Relaxed structures from a DFT study of Nb on Si's site in SiGe (F-43m)

They can include metastable forms and reference structures, such as a clean host or a free molecule. Learned potentials proposed many of the starting structures, and made any amorphous part.

A periodic cell (Ge128NbSi127, net moment 1 μB), relaxed in DD-r2SCAN (7.7% exact exchange):
256
Lattice="-11.077 11.077 11.077 11.077 -11.077 11.077 11.077 11.077 -11.077" pbc="T T T"
Si 9.694 9.691 -9.693
Ge 8.309 8.306 -8.308
Si 9.693 6.922 -6.923
Si 6.925 9.692 -6.927
Ge 8.318 11.076 -5.55
Ge 8.309 5.537 -5.538
Ge 13.847 5.563 -5.506
Ge 11.077 8.308 -5.536
Si 4.153 4.153 -4.155
Si 6.923 6.922 -4.155
Si 9.692 9.693 -4.155
Si 6.939 12.464 -4.174
Si 9.69 4.156 -4.147
Si 15.233 4.157 -4.144
Si 12.459 6.94 -4.134
Ge 2.768 2.769 -2.769
Ge 8.304 2.77 -2.763
Ge 13.847 2.77 -2.764
Ge 5.539 5.538 -2.77
Ge 11.075 5.541 -2.763
Ge 8.308 8.307 -2.77
Ge 5.562 11.076 -2.801
Ge 5.536 16.614 -2.769
Si 4.146 1.385 -1.378
Si 9.69 1.385 -1.382
Si 15.232 1.384 -1.382
Si 1.384 4.155 -1.385
Si 6.921 4.155 -1.382
Si 12.461 4.155 -1.382
Si 4.152 6.923 -1.388
Si 9.691 6.925 -1.382
Si 6.923 9.694 -1.388
Si 4.183 12.459 -1.425
Si 6.921 15.229 -1.385
Si 4.152 17.999 -1.385
Ge 2.842 11.004 -0.097
Ge 2.765 -0.002 0.003
Ge 8.306 0 0.001
Ge 13.845 0.001 0.001
Ge 19.387 -0.001 0.002
Ge 0.003 2.771 0.003
Ge 5.536 2.77 0.002
Ge 11.077 2.769 0.001
Ge 16.616 2.769 0.002
Ge 2.768 5.54 -0.002
Ge 8.31 5.535 0.001
Ge 13.846 5.54 0.002
Ge 0.005 8.309 -0.003
Ge 5.549 8.297 -0.001
Ge 11.076 8.31 0.002
Ge 8.306 11.077 -0.002
Ge 5.537 13.84 -0.003
Ge 2.763 16.614 -0.003
Ge 0 19.383 -0.001
Si 4.151 -1.386 1.385
Si 9.693 -1.383 1.384
Si 15.229 -1.383 1.385
Si 1.384 1.385 1.385
Si 6.921 1.385 1.385
Si 12.461 1.385 1.385
Si 18.001 1.385 1.385
Si -1.383 4.155 1.385
Si 4.151 4.155 1.384
Si 9.693 4.152 1.385
Si 15.229 4.152 1.384
Si 1.384 6.923 1.385
Si 6.929 6.917 1.386
Si 12.461 6.925 1.385
Si 4.167 9.678 1.388
Si 9.69 9.694 1.384
Nb 1.384 12.462 1.385
Si 6.923 12.462 1.385
Si 4.167 15.245 1.381
Si 1.384 18 1.385
Ge 2.768 -2.771 2.771
Ge 8.31 -2.766 2.769
Ge 0.003 -0.002 2.767
Ge 5.536 -0.001 2.768
Ge 11.077 0 2.768
Ge 16.616 0 2.768
Ge -2.768 2.77 2.768
Ge 2.765 2.771 2.767
Ge 8.306 2.769 2.768
Ge 13.845 2.769 2.768
Ge 0 5.54 2.771
Ge 5.536 5.54 2.769
Ge 11.076 5.54 2.768
Ge 16.612 5.535 2.769
Ge 2.763 8.309 2.772
Ge 8.306 8.31 2.769
Ge 5.537 11.083 2.772
Ge -2.769 13.841 2.772
Ge 0.005 16.615 2.772
Ge -0.074 11.004 2.867
Ge 2.842 13.919 2.867
Si -1.378 1.385 4.148
Si 4.146 1.384 4.148
Si 4.152 -4.154 4.158
Si 1.384 -1.386 4.155
Si 6.921 -1.385 4.151
Si 12.461 -1.386 4.151
Si 9.69 1.384 4.151
Si 15.232 1.385 4.151
Si -4.153 4.155 4.151
Si 1.384 4.155 4.155
Si 6.92 4.155 4.15
Si 12.461 4.155 4.151
Si -1.384 6.923 4.158
Si 4.152 6.925 4.154
Si 9.691 6.926 4.151
Si -4.155 9.694 4.158
Si 1.382 9.662 4.195
Si 6.921 9.694 4.154
Si -1.416 12.459 4.195
Si 4.184 12.464 4.195
Si -4.153 15.229 4.154
Si 1.387 15.261 4.195
Ge 8.308 -5.538 5.54
Ge 5.539 -2.769 5.539
Ge 11.075 -2.772 5.533
Ge 16.618 -2.772 5.533
Ge 2.768 0 5.538
Ge 8.304 -0.001 5.533
Ge 13.847 -0.001 5.533
Ge 0 2.769 5.538
Ge 5.527 2.77 5.527
Ge 11.075 2.77 5.533
Ge 16.618 2.77 5.533
Ge -2.771 5.538 5.539
Ge 2.768 5.538 5.541
Ge 8.304 5.542 5.533
Ge 13.847 5.541 5.533
Ge -5.54 8.307 5.539
Ge 5.536 8.309 5.539
Ge 11.075 8.318 5.527
Ge 8.307 11.077 5.541
Ge -5.539 13.846 5.541
Ge -0.002 8.283 5.571
Ge -2.794 11.076 5.571
Ge 2.77 11.076 5.551
Ge -0.002 13.848 5.551
Ge 5.562 13.848 5.571
Si 9.692 -6.924 6.924
Si 6.923 -4.153 6.925
Si 12.459 -4.17 6.903
Si 4.153 -1.384 6.924
Si 9.69 -1.386 6.917
Si 15.233 -1.387 6.913
Si 1.384 1.385 6.923
Si 6.906 1.382 6.903
Si 12.461 1.385 6.915
Si -1.385 4.153 6.924
Si 4.153 4.153 6.922
Si 9.689 4.157 6.913
Si 15.232 4.155 6.917
Si -4.155 6.922 6.925
Si 1.386 6.907 6.943
Si 6.922 6.924 6.922
Si 12.463 6.94 6.903
Si -6.924 9.693 6.924
Si -1.388 9.69 6.933
Si 4.155 9.691 6.93
Si 9.692 9.693 6.923
Si -4.171 12.464 6.943
Si 1.384 12.462 6.931
Si 6.939 12.459 6.943
Ge 8.318 -8.307 8.32
Ge 5.541 -5.535 8.314
Ge 11.077 -5.539 8.306
Ge 2.77 -2.759 8.32
Ge 8.309 -2.768 8.308
Ge 13.847 -2.793 8.276
Ge -0.001 0.001 8.308
Ge 5.538 0 8.306
Ge 11.075 -0.001 8.296
Ge -2.77 2.769 8.306
Ge 2.769 2.768 8.308
Ge 8.283 2.771 8.276
Ge 13.847 2.771 8.296
Ge -0.002 5.528 8.319
Ge 5.537 5.539 8.307
Ge 11.075 5.563 8.276
Ge -2.773 8.305 8.314
Ge 2.77 8.305 8.313
Ge 8.306 8.308 8.307
Ge -5.55 11.076 8.32
Ge -0.002 11.076 8.313
Ge 5.541 11.076 8.314
Si 9.699 -9.693 9.699
Si 6.925 -6.923 9.696
Si 4.154 -4.151 9.696
Si 9.693 -4.152 9.692
Si 1.383 -1.378 9.699
Si 6.924 -1.383 9.692
Si 12.464 -1.415 9.652
Si -1.386 1.385 9.692
Si 4.154 1.384 9.692
Si 9.662 1.387 9.652
Si 1.385 4.147 9.699
Si 6.922 4.153 9.689
Si 12.458 4.184 9.652
Si -1.386 6.92 9.696
Si 4.154 6.921 9.695
Si 9.693 6.923 9.689
Si -9.693 9.691 9.692
Si -4.157 9.692 9.696
Si 1.384 9.691 9.695
Si 6.924 9.692 9.695
Ge 11.003 2.842 10.98
Ge 8.309 -5.537 11.078
Ge 5.539 -2.767 11.078
Ge 2.77 0.003 11.08
Ge 8.308 0.006 11.074
Ge -0.002 2.766 11.08
Ge 5.539 2.769 11.075
Ge -2.771 5.536 11.078
Ge 2.769 5.536 11.079
Ge 8.296 5.549 11.076
Ge -5.541 8.306 11.078
Ge -0.001 8.306 11.078
Ge 5.535 8.311 11.078
Si 6.916 -4.16 12.46
Si 4.155 -1.383 12.462
Si 9.678 -1.398 12.458
Si 1.384 1.385 12.462
Si 6.922 1.385 12.462
Si -1.387 4.152 12.462
Si 4.155 4.152 12.461
Si 9.678 4.168 12.465
Si -4.148 6.929 12.46
Si 1.384 6.921 12.462
Si 6.916 6.929 12.463
Ge 2.769 -2.767 13.845
Ge 8.297 -2.78 13.848
Ge -0.002 0.003 13.844
Ge 5.539 0 13.848
Ge -2.771 2.769 13.848
Ge 2.77 2.766 13.844
Ge -5.528 5.549 13.848
Ge -0.001 5.536 13.845
Ge 5.539 5.536 13.846
Ge 2.769 8.306 13.845
Si 4.154 -4.152 15.228
Si 1.385 -1.378 15.225
Si -1.386 1.385 15.232
Si 4.154 1.385 15.232
Si 1.383 4.147 15.225
Si -4.154 4.153 15.235
Si -1.386 6.921 15.228
Si 4.154 6.92 15.227
Ge 2.769 0.001 16.615
Ge -0.001 2.768 16.616
Ge 2.77 5.528 16.604
Si 1.384 1.385 18
Ge 2.768 -2.769 19.383
Ge 0 0 19.385

A periodic cell (Ge128NbSi127, charge -1, net moment 2 μB), relaxed in DD-r2SCAN (7.7% exact exchange):
256
Lattice="-11.077 11.077 11.077 11.077 -11.077 11.077 11.077 11.077 -11.077" pbc="T T T"
Ge 8.307 8.307 -8.307
Si 6.924 9.692 -6.925
Si 6.921 15.229 -6.923
Ge 13.842 5.564 -5.513
Ge 5.539 8.307 -5.54
Ge 11.076 8.307 -5.538
Ge 8.319 11.077 -5.55
Ge 5.538 13.847 -5.537
Si 15.233 4.157 -4.153
Si 6.925 6.921 -4.156
Si 4.156 9.69 -4.154
Si 9.694 9.692 -4.156
Si 6.94 12.461 -4.172
Si 12.462 6.941 -4.136
Si 4.149 15.227 -4.15
Ge 2.768 2.77 -2.768
Ge 8.307 2.77 -2.77
Ge 5.539 5.537 -2.77
Ge 11.076 5.539 -2.77
Ge 8.309 8.307 -2.77
Ge 5.563 11.081 -2.794
Ge 2.767 13.845 -2.762
Ge 5.535 16.613 -2.767
Si 4.146 1.385 -1.377
Si 15.23 1.385 -1.387
Si 1.385 4.156 -1.384
Si 6.924 4.152 -1.385
Si 12.462 4.154 -1.387
Si 4.156 6.922 -1.387
Si 9.694 6.921 -1.385
Si 6.923 9.69 -1.387
Si 4.179 12.446 -1.41
Si 9.69 12.461 -1.384
Si 6.919 15.227 -1.38
Si 4.149 17.996 -1.38
Si 1.383 20.767 -1.384
Ge 2.845 11 -0.076
Ge 2.765 -0.002 0.004
Ge 8.308 0.001 0
Ge 13.842 0.003 -0.002
Ge 19.385 -0.001 0.001
Ge 0.003 2.771 0.004
Ge 5.537 2.77 0.001
Ge 11.08 2.766 -0.002
Ge 16.614 2.768 0
Ge 2.769 5.542 0
Ge 8.319 5.527 0.001
Ge 13.845 5.538 0
Ge 0.001 8.315 0.002
Ge 5.563 8.282 0.004
Ge 11.076 8.308 0.001
Ge 8.304 11.077 0
Ge 5.531 13.845 0.002
Ge 2.767 16.609 0.002
Ge -0.001 19.381 0
Si 4.153 -1.387 1.386
Si 9.699 -1.377 1.385
Si 15.223 -1.377 1.385
Si 1.384 1.385 1.385
Si 6.923 1.385 1.385
Si 12.461 1.385 1.385
Si 18 1.385 1.385
Si 9.699 4.146 1.385
Si 15.223 4.146 1.385
Si -1.385 4.156 1.386
Si 4.153 4.156 1.384
Si 1.384 6.928 1.385
Si 6.94 6.905 1.384
Si 12.461 6.923 1.385
Si 4.179 9.666 1.37
Si 9.689 9.693 1.384
Nb 1.384 12.462 1.385
Si 6.918 12.462 1.385
Si 4.179 15.257 1.4
Si 1.384 17.996 1.385
Si -1.385 20.767 1.384
Ge 8.319 -2.758 2.769
Ge 13.845 -2.769 2.77
Ge 0.003 -0.002 2.766
Ge 5.537 -0.001 2.769
Ge 11.08 0.003 2.772
Ge 16.614 0.001 2.77
Ge -2.769 2.77 2.769
Ge 2.765 2.771 2.766
Ge 8.308 2.768 2.77
Ge 13.842 2.766 2.772
Ge -0.001 5.542 2.77
Ge 5.538 5.539 2.77
Ge 11.077 5.538 2.77
Ge 16.603 5.527 2.769
Ge 2.767 8.315 2.768
Ge 8.306 8.307 2.77
Ge -0.077 11 2.846
Ge 5.531 11.079 2.768
Ge -2.763 13.845 2.768
Ge 8.304 13.846 2.77
Ge 2.845 13.923 2.846
Ge 0.001 16.609 2.768
Ge 2.769 19.381 2.77
Si -1.378 1.385 4.147
Si 4.146 1.384 4.147
Si 4.156 -4.153 4.157
Si 9.694 -4.152 4.154
Si 1.385 -1.387 4.154
Si 6.925 -1.383 4.154
Si 12.462 -1.384 4.156
Si 9.692 1.385 4.156
Si 15.23 1.384 4.156
Si 1.383 4.156 4.154
Si 6.921 4.154 4.152
Si 12.46 4.154 4.156
Si -1.388 6.922 4.157
Si 4.149 6.927 4.15
Si 9.692 6.925 4.152
Si 15.228 6.921 4.154
Si -4.155 9.69 4.157
Si 1.369 9.666 4.18
Si 6.919 9.696 4.15
Si -1.411 12.446 4.18
Si 4.179 12.477 4.18
Si -4.15 15.227 4.15
Si 1.399 15.257 4.18
Si -1.381 17.996 4.15
Ge 8.309 -5.537 5.54
Ge 5.539 -2.767 5.54
Ge 11.076 -2.77 5.54
Ge 2.768 -0.001 5.538
Ge 8.307 0 5.54
Ge 13.846 0 5.542
Ge 0 2.77 5.538
Ge 5.526 2.769 5.527
Ge 11.076 2.769 5.542
Ge -2.771 5.537 5.54
Ge 2.769 5.539 5.539
Ge 8.306 5.54 5.537
Ge 13.846 5.539 5.54
Ge -5.541 8.307 5.54
Ge 5.535 8.31 5.536
Ge 11.077 8.32 5.527
Ge 2.767 11.079 5.532
Ge 8.306 11.077 5.539
Ge -5.538 13.847 5.539
Ge 0.001 13.845 5.532
Ge -2.767 16.613 5.536
Ge 0.003 8.282 5.564
Ge -2.795 11.081 5.564
Ge 5.563 13.843 5.564
Si 9.694 -6.923 6.925
Si 6.925 -4.151 6.926
Si 12.462 -4.172 6.906
Si 4.154 -1.383 6.925
Si 9.696 -1.381 6.927
Si 1.384 1.385 6.923
Si 6.905 1.385 6.906
Si 12.461 1.385 6.928
Si -1.385 4.152 6.925
Si 4.151 4.154 6.921
Si 9.689 4.157 6.923
Si -4.157 6.921 6.926
Si 1.383 6.905 6.941
Si 6.92 6.926 6.921
Si 12.46 6.941 6.906
Si -6.926 9.692 6.925
Si -1.388 9.69 6.924
Si 4.149 9.696 6.919
Si 9.692 9.694 6.921
Si -4.172 12.461 6.941
Si 1.384 12.462 6.919
Si 6.94 12.462 6.941
Si -6.924 15.229 6.921
Si -1.381 15.227 6.92
Ge 8.319 -8.308 8.32
Ge 5.539 -5.537 8.31
Ge 11.076 -5.538 8.308
Ge 2.768 -2.758 8.32
Ge 8.31 -2.767 8.311
Ge 13.842 -2.795 8.283
Ge -0.001 0.001 8.309
Ge 5.539 0 8.308
Ge 11.078 0.002 8.315
Ge -2.771 2.77 8.308
Ge 2.769 2.768 8.309
Ge 8.282 2.765 8.283
Ge 0 5.527 8.32
Ge 5.536 5.54 8.307
Ge 11.08 5.564 8.283
Ge -8.308 8.307 8.308
Ge -2.771 8.307 8.31
Ge 2.769 8.307 8.307
Ge 8.306 8.31 8.307
Ge -5.551 11.077 8.32
Ge -0.001 11.077 8.305
Ge 5.538 11.077 8.307
Ge 2.769 13.846 8.305
Si 9.699 -9.693 9.7
Si 6.925 -6.923 9.695
Si 4.154 -4.152 9.695
Si 9.696 -4.15 9.697
Si 1.384 -1.377 9.7
Si 6.927 -1.381 9.697
Si 12.476 -1.411 9.667
Si 4.156 1.385 9.693
Si 9.666 1.4 9.667
Si 1.384 4.146 9.7
Si 6.922 4.157 9.69
Si 12.446 4.18 9.667
Si -1.385 6.921 9.695
Si 4.151 6.925 9.692
Si 9.689 6.924 9.69
Si -4.156 9.692 9.695
Si 1.383 9.693 9.69
Si 6.921 9.694 9.692
Si -1.385 12.461 9.69
Ge 11 2.846 11.001
Ge 8.307 -5.538 11.077
Ge 5.539 -2.77 11.077
Ge 2.771 0.003 11.081
Ge 8.314 0.002 11.079
Ge -0.003 2.766 11.081
Ge 5.541 2.769 11.077
Ge -2.771 5.539 11.077
Ge 2.769 5.538 11.078
Ge 8.282 5.564 11.081
Ge -5.539 8.307 11.077
Ge 0 8.308 11.077
Ge 5.526 8.319 11.078
Si 9.666 4.18 12.447
Si 6.905 -4.172 12.463
Si 4.156 -1.384 12.463
Si 9.666 -1.411 12.477
Si 1.384 1.385 12.462
Si 6.927 1.385 12.462
Si -1.387 4.153 12.463
Si 4.156 4.154 12.461
Si -4.137 6.941 12.463
Si 1.384 6.923 12.462
Si 6.905 6.941 12.461
Ge 2.769 -2.769 13.846
Ge 8.282 -2.795 13.843
Ge -0.003 0.003 13.843
Ge 5.541 0 13.847
Ge 2.771 2.766 13.843
Ge -0.001 5.538 13.846
Ge 5.539 5.539 13.847
Ge -5.514 5.564 13.843
Si 1.384 -1.377 15.224
Si -1.387 1.385 15.231
Si 4.156 1.384 15.231
Si 1.384 4.146 15.224
Si -4.154 4.157 15.234
Si 4.154 6.921 15.229
Ge 2.769 0.001 16.615
Ge -0.001 2.768 16.615
Ge 2.768 5.527 16.604
Si 1.384 1.385 18
Ge 0 -0.001 19.386

A periodic cell (Ge128NbSi127, charge +1), relaxed in r2SCAN:
256
Lattice="-11.0935 11.0935 11.0935 11.0935 -11.0935 11.0935 11.0935 11.0935 -11.0935" pbc="T T T"
Si 9.706 9.712 -9.707
Ge 8.319 8.327 -8.319
Si 9.703 6.944 -6.925
Si 6.933 9.713 -6.933
Ge 8.338 11.092 -5.561
Ge 5.552 13.868 -5.553
Ge 8.321 5.55 -5.543
Ge 5.549 8.317 -5.549
Ge 11.099 8.321 -5.546
Si 4.155 4.162 -4.156
Si 6.934 6.935 -4.157
Si 12.481 6.899 -4.194
Si 4.167 9.713 -4.167
Si 9.714 9.707 -4.161
Si 6.964 12.489 -4.186
Si 4.169 15.263 -4.17
Si 9.703 4.168 -4.149
Ge 2.77 2.774 -2.771
Ge 8.319 2.774 -2.766
Ge 5.549 5.543 -2.776
Ge 11.099 5.547 -2.772
Ge 16.63 5.537 -2.791
Ge 8.331 8.316 -2.777
Ge 13.867 8.299 -2.794
Ge 5.596 11.084 -2.818
Ge 2.794 8.344 -2.749
Si 4.248 12.512 -1.461
Si 4.151 1.39 -1.376
Si 9.706 1.386 -1.381
Si 15.252 1.39 -1.387
Si 6.933 4.16 -1.38
Si 12.484 4.158 -1.387
Si 18.021 4.163 -1.395
Si 4.167 6.925 -1.38
Si 9.714 6.932 -1.385
Si 15.256 6.928 -1.395
Si 6.949 9.703 -1.39
Si 12.483 9.694 -1.399
Si 1.398 9.753 -1.34
Ge 2.77 0 0.006
Ge 8.319 -0.001 0.005
Ge 13.864 0.006 0
Ge 19.413 0.004 -0.001
Ge 5.547 2.771 0.004
Ge 11.099 2.77 0
Ge 16.641 2.777 -0.002
Ge 2.774 5.54 0
Ge 8.338 5.532 -0.001
Ge 13.871 5.548 -0.002
Ge 0.014 8.322 0.014
Ge 5.596 8.275 -0.009
Ge 11.098 8.32 -0.001
Ge 3.027 11.08 -0.013
Ge 8.327 11.092 -0.001
Ge 5.56 13.879 0
Ge 2.785 16.654 0
Nb 0.879 11.973 0.88
Si 4.158 -1.387 1.391
Si 15.244 -1.377 1.39
Si 1.385 1.389 1.386
Si 6.933 1.384 1.391
Si 12.479 1.385 1.39
Si 18.027 1.39 1.385
Si 4.161 4.157 1.39
Si 9.717 4.151 1.39
Si 15.262 4.169 1.386
Si 1.394 6.924 1.395
Si 6.964 6.907 1.396
Si 12.483 6.933 1.385
Si 4.248 9.632 1.419
Si 9.712 9.706 1.386
Si -1.341 9.753 1.398
Si 6.937 12.475 1.382
Si 4.06 15.154 1.376
Si 1.381 18.03 1.382
Ge 2.51 13.604 2.511
Ge 13.864 -2.771 2.775
Ge 0.006 0 2.771
Ge 5.548 -0.002 2.778
Ge 11.087 -0.007 2.773
Ge 16.64 0.004 2.772
Ge -2.771 2.774 2.771
Ge 2.777 2.771 2.778
Ge 8.322 2.77 2.775
Ge 13.871 2.778 2.772
Ge 0 5.54 2.775
Ge 5.552 5.539 2.776
Ge 11.097 5.547 2.772
Ge -2.75 8.344 2.795
Ge 2.779 8.304 2.78
Ge 8.327 8.319 2.775
Ge 5.56 11.093 2.786
Ge 8.316 13.865 2.772
Ge 5.484 16.578 2.751
Ge -0.001 16.654 2.786
Ge 2.771 19.409 2.772
Ge -0.013 11.08 3.028
Si 4.06 12.468 4.061
Si 1.375 15.154 4.061
Si 6.906 15.24 4.147
Si 4.146 18 4.147
Si 9.697 -4.166 4.164
Si 15.248 -4.156 4.163
Si 1.39 -1.387 4.159
Si 6.928 -1.396 4.164
Si 12.475 -1.388 4.161
Si -1.377 1.39 4.152
Si 4.168 1.385 4.169
Si 9.705 1.381 4.161
Si 15.255 1.39 4.158
Si -4.157 4.162 4.156
Si 1.39 4.157 4.162
Si 6.937 4.155 4.163
Si 12.483 4.162 4.158
Si -1.38 6.925 4.168
Si 4.169 6.923 4.17
Si 9.712 6.934 4.161
Si 1.418 9.632 4.249
Si -4.168 9.713 4.168
Si 6.944 9.703 4.168
Si -1.462 12.512 4.249
Si -4.171 15.263 4.17
Ge 5.537 -2.791 5.537
Ge 2.777 -0.002 5.549
Ge 13.867 0 5.541
Ge 0.003 2.772 5.548
Ge 11.093 2.774 5.541
Ge -2.777 5.544 5.55
Ge 8.317 5.549 5.544
Ge 13.868 5.552 5.54
Ge -5.55 8.317 5.55
Ge 11.092 8.338 5.533
Ge 8.321 11.099 5.548
Ge 5.484 13.844 5.485
Ge 2.75 16.578 5.485
Ge 13.865 -5.533 5.562
Ge 11.089 -2.772 5.551
Ge 8.322 -0.004 5.551
Ge 5.561 2.772 5.562
Ge 2.775 5.539 5.552
Ge -0.01 8.275 5.597
Ge 5.55 8.321 5.55
Ge -2.819 11.084 5.597
Ge 2.785 11.093 5.561
Ge -5.554 13.868 5.552
Ge 0 13.879 5.561
Si 9.697 -6.93 6.929
Si 6.928 -4.165 6.929
Si 4.163 -1.396 6.929
Si 9.707 -1.386 6.941
Si 1.39 1.384 6.934
Si 12.488 1.394 6.925
Si -1.381 4.16 6.934
Si 4.162 4.155 6.938
Si 9.713 4.167 6.926
Si -4.158 6.935 6.935
Si 6.935 6.934 6.936
Si 12.489 6.964 6.908
Si -6.933 9.713 6.934
Si 4.167 9.703 6.945
Si 9.707 9.714 6.932
Si 1.381 12.475 6.937
Si 6.899 12.481 6.9
Si 4.146 15.24 6.907
Si 12.476 -4.14 6.954
Si 6.953 1.383 6.954
Si 1.395 6.907 6.965
Si -1.391 9.703 6.95
Si -4.187 12.489 6.965
Ge 11.089 -5.543 8.322
Ge 8.318 -2.775 8.319
Ge 0.004 -0.001 8.32
Ge 5.55 -0.004 8.322
Ge 11.107 0.014 8.323
Ge -2.766 2.774 8.32
Ge 2.774 2.77 8.323
Ge 8.343 2.794 8.344
Ge 13.873 2.779 8.305
Ge -5.544 5.55 8.321
Ge -0.002 5.532 8.339
Ge 5.543 5.549 8.318
Ge 11.083 5.596 8.275
Ge -8.32 8.327 8.319
Ge -2.778 8.316 8.331
Ge 2.774 8.319 8.328
Ge 8.316 8.331 8.317
Ge -5.562 11.092 8.339
Ge -0.002 11.092 8.328
Ge 5.547 11.099 8.322
Ge 2.771 13.865 8.316
Ge 8.298 13.867 8.299
Si 12.512 4.248 9.633
Si 12.475 -6.933 9.706
Si 9.707 -4.153 9.708
Si 6.94 -1.386 9.708
Si -1.381 1.386 9.707
Si 4.16 1.381 9.706
Si -4.149 4.168 9.703
Si 1.389 4.151 9.718
Si 6.925 4.167 9.714
Si -6.926 6.944 9.703
Si -1.386 6.932 9.715
Si 4.16 6.934 9.713
Si 9.703 6.95 9.703
Si -9.708 9.712 9.707
Si -4.162 9.707 9.715
Si 1.386 9.706 9.713
Si 6.932 9.714 9.708
Si 9.693 12.483 9.694
Si 9.753 1.398 9.754
Ge 11.087 -8.321 11.087
Ge 8.322 -5.543 11.09
Ge 5.55 -2.772 11.09
Ge 2.772 -0.007 11.087
Ge 8.322 0.014 11.108
Ge 0 2.77 11.1
Ge 5.54 2.774 11.094
Ge 11.08 3.027 11.081
Ge -2.773 5.547 11.1
Ge 2.771 5.547 11.098
Ge 8.274 5.596 11.084
Ge -5.547 8.321 11.1
Ge -0.001 8.32 11.098
Ge 5.532 8.338 11.093
Ge 11.092 8.327 11.093
Si 9.705 -6.933 12.476
Si 6.953 -4.14 12.477
Si 4.16 -1.388 12.476
Si 1.389 1.385 12.48
Si 6.924 1.394 12.488
Si -1.388 4.158 12.484
Si 4.157 4.162 12.484
Si 9.632 4.248 12.513
Si -4.195 6.899 12.482
Si 1.384 6.933 12.484
Si 6.907 6.964 12.49
Si -1.4 9.694 12.484
Ge 5.561 -5.533 13.866
Ge 2.774 -2.771 13.864
Ge 0 0.006 13.865
Ge 5.54 0 13.868
Ge 2.771 2.778 13.872
Ge 8.304 2.779 13.873
Ge -0.003 5.548 13.871
Ge 5.539 5.552 13.869
Ge -2.795 8.298 13.868
Si 4.162 -4.156 15.249
Si 1.389 -1.377 15.245
Si -1.388 1.39 15.253
Si 4.157 1.39 15.256
Si 1.385 4.169 15.263
Ge 2.771 0.004 16.641
Ge -0.003 2.777 16.642
Ge -2.792 5.537 16.631
Si 1.384 1.39 18.027
Ge -0.001 0.004 19.414
